| compound | symmetry | theory | result |
|---|---|---|---|
| AgAlSiTe4 | I-4 | r²SCAN | calculated band gap 1.52 eV |
| Tc2N | P63/mmc | r²SCAN | formation energy -0.21 eV/atom |
| Mn4FeIr | P4/nmm | r²SCAN | density 9.47 g/cm³; energy above competing phases 54 meV/atom; cohesive energy 4.31 eV/atom; states at Fermi level 0.54 per eV per atom |
| Ca2RhOsO6 | P21/c | r²SCAN | density 6.81 g/cm³; cohesive energy 5.50 eV/atom |